Computed values

[r2SCAN] monoclinic TiRu2Al5 (space group P2/m, No. 10), constrained to the TiNi2Al5 lattice: electronic density of states near the Fermi level (within about 0.2 eV) = 0.669 states/eV per atom
[r2SCAN+SOC] hexagonal La3Zn4Si2 (space group P-62m, No. 189): electronic density of states near the Fermi level (within about 0.2 eV) = 0.521 states/eV per atom
[MS-B86bl] rhombohedral Zr6CBi (space group R-3, No. 148): electronic density of states near the Fermi level (within about 0.2 eV) = 0.597 states/eV per atom
[HSE12s] rhombohedral ZrMnZn3Hg (space group R3m, No. 160), uniaxial strain ε = +0.8% along [0001]: electronic density of states near the Fermi level (within about 0.2 eV) = 0.503 states/eV per atom, degree of spin polarisation around EF = -10.88 %, largest local spin magnetic moment μ_spin = 4.476 Bohr magnetons